DFT results

At the r2SCAN+rVV10 level, the band of the rock of CH3 bonded to N (mixed with the antisymmetric N-C stretch of CH3 bonded to N; the 2nd highest in wavenumber of 3 such; 3 modes per cell) at the reacting site after the step SiMe3(NMe2) → SiMe3* + NMe2* on bare monoclinic ZrO2(-111) (1.3 nm² cell) (remark: not checked against measurements; the product may have lower forms) shows an absolute IR intensity A per cell (E-field perpendicular to the surface) of 4.3 km/mol.
At the DD-r2SCAN level, interstitial H next to interstitial O in monoclinic HfO2 in P21/c (net spin 1 μB at charge +2 and 0 μB at charge +1, in a metastable form at charge +2) (remark: the pair isn't bound at some charges; one charge is only metastable) shows an offset ΔQ of the potential energy curve minima for charge states +2 and +1 of 3.41 amu^½ Å and a maximum atomic displacement between charge states +2 and +1 of 0.15 angstrom.
According to r2SCAN + transition-state theory with r2SCAN vibrations, Zr2Si in I4/mcm (0.2 at.% excess Zr) (remark: this method missed its lab check on diffusion in compounds; a lower path may exist) has a pre-exponential factor of the net-transport (non-tracer) diffusion coefficient of Zr in the basal plane of 0.1 cm²/s.
According to HSE06 hybrid DFT, a Ti vacancy defect in rutile (TiO2) (net spin 2 μB at charge 0 and 1 μB at charge -1) (remark: one charge is never the lowest (negative U); one vibration describes it poorly; depends on the cell's size; such values missed their lab check) has a ħΩ (charge 0, 0/-1 configuration coordinate) of 19 meV, an electron–phonon coupling strength (Huang–Rhys factor) in charge state -1, from the geometry of charge state 0 of 55 and a ħΩ (charge -1, 0/-1 configuration coordinate) of 28 meV.
According to LAK on r2SCAN geometries, an O atom (bonded to 4 Zn at 1.99 to 2.05 Å) in amorphous indium zinc oxide with an atomic In:Zn ratio of 1:5 (defect-free, quenched sample 4) (remark: such values missed their lab check; a learned potential made the glass; the sign means little, as η is near 1) has a ¹⁷O C_Q of -1.37 MHz.
According to DFT (PBEsol), W diffusion along the symmetrical [1-10] tilt boundary (Σ = 3, (112) boundary plane) in face-centred cubic Ir (remark: the same calculation in r2SCAN missed its lab check) has a segregation energy from the Ir lattice interior, most stable bulk site as reference (negative = stable segregation) of -0.05 eV.
At the HSE06 hybrid DFT level, Mg replacing Si complexed with an interstitial F atom in 4H-SiC (on the quasi-cubic site of Si, net spin 1 μB at charge 0 and 0 μB at charge -1) shows a transition level ε(0/-) measured from the VBM of 1.10 eV and a transition level ε(0/-) measured down from the CBM of 2.04 eV.
At the optB86b-vdW on r2SCAN geometries level, Sb diffusing by the vacancy mechanism in AuAl2 in Fm-3m, cubic (on Al's site, paired with a vacancy of Al) (remark: the same calculation in r2SCAN missed its lab check) shows an activation energy of diffusion at a fixed vacancy concentration of 0.43 eV.
At the r2SCAN+rVV10 level, the reaction O-H* + O-Sn(OMe)3* → (O)2Sn(OMe)2* + MeOH (later ligand exchange; following O-H* + Sn(OMe)4 → O-Sn(OMe)3* + MeOH; the grafted Sn is bonded to one O and one OH of the surface) on hydroxylated rutile SnO2(110) with 4.7 on-top OH and 4.7 bridging OH per square nanometre (1.29 nm² cell) (remark: this method missed its lab check on barriers; a lower path may exist; sensitive to the slab's thickness; the starting surface has a lower form) shows a reaction barrier of 0.51 eV, an Eb,rev referenced to the adsorbed products of 0.36 eV and a ΔE‡_overall, largest rise from any state to a subsequent one, desorption step included of 1.06 eV.
At the RPBE on r2SCAN+rVV10 geometries level, the short-circuited TaN(111)/Pca2_1-Hf0.5Zr0.5O2(001)/TaN(111) heterostructure with each electrode terminated by its Ta plane (8 cation planes thick, ordered alloy, rock-salt TaN strained to fit the film, abrupt single-domain model, polarization counted from cubic fluorite, with 1/2 O added and 1/2 H added for each outermost cation at its top interface, polarized toward the top interface) (remark: not checked against measurements; an electrode reconstructed; an electrode reconstructed in the reference capacitor; includes any change in the interface's reconstruction) shows a hydroxylation energy of the stoichiometric interface relative to O2 and H2 at 0 K, uncorrected of -4.29 eV per OH added.
At the PBEsol on HSE06 geometries level, Sb on a lattice site complexed with Te on a lattice site in Si (charge 0, spin 1/2, about C3v symmetry, nucleus: Si with 3 Si at 2.33 to 2.34 Å and 1 Te at 2.57 Å, with the most spin, mean of 3 alike) (remark: the cell is far too small for this state; the isotropic part lacks core polarization) shows an isotropic hyperfine interaction with the ²⁹Si nucleus of -7.53 MHz and a ²⁹Si anisotropic hyperfine parameter b (with A∥ = a + 2b) of -7.67 MHz.
According to RPBE+D4, H diffusion in bulk Ru (remark: the same calculation in r2SCAN missed its lab check) has a ΔE_sub of H relative to the most stable H state there of 2.82 eV and an energy of interstitial H above the most favourable H configuration there of 0.00 eV.
According to RPBE//r2SCAN+rVV10, the reaction O-H* + O-Al(NMe2)2* → (O)2Al(NMe2)* + HNMe2 (later ligand exchange; following O-H* + Al(NMe2)3 → O-Al(NMe2)2* + HNMe2; the grafted Al is bonded to one O and one OH of the surface) on hydroxylated Al2O3(0001) of the α phase, with 15.3 bridging OH groups per nm² (1.37 nm² cell) (remark: not checked against measurements) has a ΔE_rxn (to separated products) of -0.53 eV, a ΔEr (to separated products, best site found) of -1.15 eV, an energy change to the adsorbed products, before desorption of -0.17 eV and an energy cost of releasing the product molecule from the surface into the gas phase of -0.36 eV.
According to r2SCAN meta-GGA, carbon on the aluminum sublattice at a threading screw dislocation with b = [0001] in AlN in P63mc, hexagonal (Burgers vector [0001], line along [0001], lowest core structure found, one defect per 10.0 Å of line) (remark: this method missed its lab check in Si) has a defect–dislocation binding energy at EF = EV + 1.18 eV, positive for attraction of 5.72 eV and a defect–dislocation binding energy at EF = EV + 3.33 eV, positive for attraction of 6.92 eV.
At the ωB97X-D3(BJ) level, the reactant complex of the gas-phase protolysis Si(OCH3)(OH)3 + H2O → Si(OH)4 + CH3OH (singlet) shows a relative entropy at 298 K and 1 bar (vs. separated reactants) of -135.8 J/(mol K) and a Hirshfeld group charge Q of the atoms originating from the first reactant of -0.03 e.
At the RPBE on r2SCAN geometries level, La diffusing by the vacancy mechanism in Ni2Al3 in P-3m1, trigonal (on Ni's site, paired with a vacancy of Ni) (remark: not checked against measurements; the host rearranges differently round the pair and the lone vacancy; in the lowest pair an atom of Al has filled the Ni vacancy and left its own site empty) shows an impurity–vacancy binding energy (positive if attractive) of 1.05 eV.